Simulation summary

RPBE gives a (001)-oriented Ta6Ga2Ge9As surface (No. 5) (slab: large) an adsorption energy of H by RPBE of -0.17 eV, an adsorption energy of N by RPBE of -0.65 eV and an adsorption energy of H less that of N by RPBE of 0.48 eV.

RPBE predicts that a (100)-oriented Y2Sc2SnSiO surface (No. 12) has an adsorption energy of H by RPBE of -0.69 eV, an adsorption energy of NH2 by RPBE of -1.51 eV and an adsorption energy of H less that of NH2 by RPBE of 0.82 eV.

RPBE predicts that LiRuGaSn (No. 216) has an adsorption energy of H by RPBE of -0.22 eV.

RPBE gives a (010)-oriented YGa surface (No. 63) (slab: large) an adsorption energy of H by RPBE of -0.14 eV.

RPBE gives a (001)-oriented Ti4W8Au3 surface (No. 139) (slab: large) an adsorption energy of H by RPBE of 0.19 eV.

RPBE predicts that a (100)-oriented Rh5IrSe8 surface (No. 3) has an adsorption energy of H by RPBE of -0.25 eV, an adsorption energy of S by RPBE of -0.73 eV and an adsorption energy of H less that of S by RPBE of 0.48 eV.

RPBE gives a (111)-oriented RuAl6 surface (No. 63) an adsorption energy of H by RPBE of -0.30 eV, an adsorption energy of S by RPBE of -1.89 eV and an adsorption energy of H less that of S by RPBE of 1.59 eV.

RPBE gives a (0001)-oriented Ir2Pt2Zn surface (No. 166) (slab: large) an adsorption energy of H by RPBE of 0.01 eV, an adsorption energy of OOH by RPBE of 4.61 eV and an adsorption energy of H less that of OOH by RPBE of -4.60 eV.

RPBE gives a (100)-oriented Co4GeP3 surface (No. 11) an adsorption energy of H by RPBE of -0.21 eV.

RPBE predicts that a (10-12)-oriented SrPdAs surface (No. 194) has an adsorption energy of H by RPBE of -0.06 eV.

RPBE gives the (112) surface of NiIr (I41/amd) an adsorption energy of H by RPBE of -0.45 eV.

RPBE gives a (10-14)-oriented rhombohedral MoB2 surface an adsorption energy of H by RPBE of -0.72 eV, an adsorption energy of OH by RPBE of -1.11 eV and an adsorption energy of H less that of OH by RPBE of 0.39 eV.